[r2SCAN meta-GGA] HfTi2Ni2 [C2/m]: energy of formation = -0.30 eV/atom
[r2SCAN meta-GGA] Ag2TiAl [P2/m]: energy of formation = -0.17 eV/atom
[r2SCAN+rVV10] diyttrium triselenide [Immm, #71]: energy of formation = -2.18 eV/atom
[r2SCAN meta-GGA] Eu2Te4O11 [C2/c, #15]: energy of formation = -1.78 eV/atom
[r2SCAN meta-GGA] PbPtTeO6 [P-31c, #163]: energy of formation = -1.04 eV/atom
[r2SCAN+rVV10] KSrRu3As3 [P4/nmm]: energy of formation = -0.64 eV/atom
[r2SCAN+rVV10] Rb2ScHfO3N [Pmm2, #25]: energy of formation = -2.56 eV/atom
[r2SCAN meta-GGA] MgCu3 [R-3m]: energy of formation = -0.06 eV/atom
[r2SCAN+rVV10] RhCuCd2Sb2 [I-42d, #122]: energy of formation = -0.18 eV/atom
[r2SCAN meta-GGA] ScGa3Al2 [P-3m1, #164]: energy of formation = -0.31 eV/atom
[r2SCAN meta-GGA] HfZr2Al12C12 [P-31m]: energy of formation = -0.40 eV/atom
[r2SCAN meta-GGA] AgHf3Ti6S18 [P-3m1, #164]: energy of formation = -1.53 eV/atom
[r2SCAN meta-GGA] ThGeO [Cmcm, #63]: energy of formation = -2.44 eV/atom
[r2SCAN meta-GGA] ScNb3O6 [P6_3/mcm, #193]: energy of formation = -2.95 eV/atom
[r2SCAN meta-GGA] Ag2ScS2Cl [P-3m1]: energy of formation = -1.13 eV/atom
[HSE06 hybrid DFT] La2SnO5 [Pnma]: energy of formation = -2.88 eV/atom